compound & space group & case & theory & remark & net spin on the atom (in its Voronoi cell) [electrons] & net d spin on the atom (in its PAW sphere) [electrons] \\
\hline
monoclinic HfO2 & P21/c & Ba on Hf's site next to S on O's site, charge -1, spin 1/2, on the O site with 3 Hf at a mean 2.08 Å, about C1 symmetry, nucleus: Hf with 6 O at 2.00 to 2.22 Å and 1 S at 2.51 Å, 2.51 Å from the atom with the most spin & HSE06 & this charge is never the stable one & 0.004 & 0.001 \\